Computed values

Ge8 Mn9 Pd10 in R3, No. 146, (02-21) surface by DFT-r2SCAN → surface formation energy 1.27 J/m²
La2 O32 Sr29 in Cmmm, No. 65, (010) surface by DFT-r2SCAN → surface formation energy 0.61 J/m²
Al10 Si2 Sr3 in C2/m, No. 12, (10-2) surface by DFT-r2SCAN → surface formation energy 0.72 J/m²
Ba3Pt7Ag8 in P-62m, (11-21) surface by DFT-r2SCAN → surface formation energy 1.13 J/m²
Cr1 Ge6 Sn6 Te13 in P1, No. 1, (011) surface by DFT-r2SCAN → surface formation energy 0.25 J/m²
Li2Mg11Cd4Ge2Te18 in C222, (031) surface by DFT-r2SCAN → surface formation energy 0.30 J/m²
Be1 Mn1 O5 Sr2 in Imma, No. 74, (120) surface by DFT-r2SCAN → surface formation energy 1.27 J/m²
Ca3Sc8ThO16 in Pm, (001) surface by DFT-r2SCAN → surface formation energy 1.15 J/m²
Sr8O7 in Fm-3m, (311) surface by DFT-r2SCAN (remark: may be polar) → surface formation energy 0.81 J/m²
Gd25Rh53 in P-3m1, (0001) surface by DFT-r2SCAN → surface formation energy 1.82 J/m²
Ge1 Nb1 Se1 in C2/m, No. 12, (001) surface by r2SCAN+rVV10 → surface formation energy 0.54 J/m²
Cd3 Sn1 in Pm-3m, No. 221, (331) surface by DFT-r2SCAN → surface formation energy 0.39 J/m²
Ba5 Bi2 K1 Pt1 in Immm, No. 71, (001) surface by r2SCAN+rVV10 → surface formation energy 0.41 J/m²
Al6 Ni1 O12 Ti1 in R3c, No. 161, (01-12) surface by DFT-r2SCAN (remark: may be polar) → surface formation energy 1.92 J/m²
Cs1 Mo1 O7 Tc1 in Pma2, No. 28, (021) surface by r2SCAN+U+rVV10 (remark: perhaps lowered by a distortion) → surface formation energy 0.17 J/m²
La3Fe2Sb6 in Cmme, (021) surface by DFT-r2SCAN → surface formation energy 0.79 J/m²